MgFeF6 (space group P-1) by r2SCAN+U -> square root of the per-axis mean-square displacement (MSD) of Mg at 298 K 0.098 Å, square root of the per-axis mean-square displacement (MSD) of Fe at 298 K 0.085 Å, square root of the per-axis mean-square displacement (MSD) of F at 298 K 0.120 Å
MgZnTe2 (space group I-42d) by r2SCAN+rVV10 -> specific heat at constant volume at 298 K 0.275 J g⁻¹ K⁻¹
SmIrSi3 (space group I4mm) by r2SCAN with spin–orbit coupling (remark: The undoped crystal's own electrons and holes change the coefficient by 10 μV/K or more up to 10²¹ per cm³ at 300 K, up to 10²¹ at 600 K and up to 10²¹ at 900 K, and the second set's often at heavier doping and lower temperature too. Those values hang on the overlap, and on giving electrons and holes the same relaxation time. In the DFT code and without spin-orbit coupling, HSE06 gives these bands no gap) -> intrinsic thermopower at 300 K 2 uV/K, intrinsic thermopower at 600 K 4 uV/K, intrinsic thermopower at 900 K 5 uV/K
rock salt PbSe, Se 3d5/2 by HSE -> E_B referred to the valence-band maximum (VBM) 52.62 eV
C14 Laves phase YbCd2 by r²SCAN -> median phonon energy weighted by contribution to the resistivity at 77 K 8.4 meV
CuAlSnS4 (space group Imma) by r²SCAN -> RMS atomic displacement (Sn, a axis, 298 K) 0.088 Å, r.m.s. amplitude of vibration of tin parallel to the b axis at 298 K 0.077 Å, u_rms of Sn along c at 298 K 0.081 Å, RMS atomic displacement (S, a axis, 298 K) 0.079 Å, r.m.s. amplitude of vibration of sulfur parallel to the b axis at 298 K 0.081 Å, u_rms of S along c at 298 K 0.080 Å
Sm3SbO3 (space group C2/m) by r²SCAN -> high-frequency dielectric constant 8.19, lattice contribution to the static dielectric constant 17.2, refr. index 2.86, optical birefringence 0.739, electronic zero-frequency reflectivity R(0) 0.232, optical polarizability 23.5 Å³ per formula unit
Na2HgO2 (space group I4/mmm), positive charge carriers (holes) by HSE06 with spin–orbit coupling -> thermopower S with 1e+18 carriers/cm³ at 600 K 831 uV/K, thermopower S with 1e+19 carriers/cm³ at 600 K 633 uV/K, thermopower S with 1e+20 carriers/cm³ at 600 K 436 uV/K, thermopower S with 1e+21 carriers/cm³ at 600 K 243 uV/K